First-principles data

r2SCAN+rVV10 run on SiMe3(NMe2) adsorbed on bare Ag(111), coverage 0.87 per nm², intact (remark: this method missed its lab check) finished: ΔE_ads (negative means binding) = -0.87 eV
optB88-vdW//rev-vdW-DF2 run on Al(CH3CH(CH2)CH3)3 adsorbed on Al-terminated RuAl(100) precovered with 1.2 dmbd per nm², 1.61 nm² cell, dmbd: 2,3-dimethylbutadiene (remark: the same calculation in rev-vdW-DF2 missed its lab check on clean surfaces) finished: binding energy to the surface (negative if bound) = -1.39 eV
RPBE//rev-vdW-DF2 run on Ir(hfac)(CO)2 adsorbed on Ir(111) precovered with 5.6 NH per nm², 1.61 nm² cell, hfac: hexafluoroacetylacetonate (remark: the same calculation in rev-vdW-DF2 missed its lab check on clean surfaces; the layer rearranges into a lower form than its reference; the layer has a lower arrangement that the search missed; the search may have missed a lower arrangement of the layer) finished: binding energy to the surface (negative if bound) = -0.46 eV
r2SCAN+rVV10 run on WCl₅ over fluorinated c-In₂O₃(111) (bixbyite, 3.4 F_br per nm²), coverage 0.56 per nm², intact (remark: not checked against measurements; partly dissociated, with a bond stretched by over 18%; the gap nearly closes, so it's sensitive to the cell and method; a bond of the surface opens) finished: ΔE_ads (negative means binding) = -3.19 eV
rev-vdW-DF2 run on Mo(CH2CHCHCH2)3 adsorbed on Mo(110) precovered with 1.7 CH2CHCHCH2 per nm², 1.75 nm² cell (remark: this method missed its lab check on clean surfaces) finished: binding energy to the surface (negative if bound) = -3.82 eV
optB88-vdW//rev-vdW-DF2 run on Al(CH₃)₂Cl* on acac-precovered NiAl(110) (mixed Al–Ni termination, 2.4 acac ligands/nm²), 1.64 nm² cell, acac: acetylacetonate (remark: the same calculation in rev-vdW-DF2 missed its lab check on clean surfaces) finished: binding energy to the surface (negative if bound) = -1.25 eV
optB88-vdW//rev-vdW-DF2 run on adsorbed O₃ on Ru(0001) with preadsorbed CO at 9.8 per nm², 1.02 nm² cell (remark: the same calculation in rev-vdW-DF2 missed its lab check on clean surfaces; an adsorbed state may be short-lived; it may split as it lands) finished: binding energy to the surface (negative if bound) = -3.08 eV
ωB97M-V//r2SCAN+rVV10 run on N₂ adsorbed on single-layer WS₂ without a substrate, coverage 0.72 per nm², intact (remark: not checked against measurements) finished: ΔE_ads (negative means binding) = -0.11 eV